First-principles data

According to LAK on r²SCAN geometries, an O atom (bonded to 2 In and 2 Ga; 3.44 Å from the defect) at interstitial H (charge -1; as a hydroxyl; nearest metals Zn at 2.2 Å, Zn at 2.3 Å, Ga at 2.4 Å, In at 2.7 Å and In at 3.0 Å) in a-InGaZnO₄ (remark: such values missed their lab check; a learned potential made the glass; it may ionize in a larger cell; metals trap two of the electrons, and in HSE06 such forms are almost never as stable as charge +1; includes a lasting rearrangement of the glass) has a C_Q(¹⁷O) of -1.79 MHz.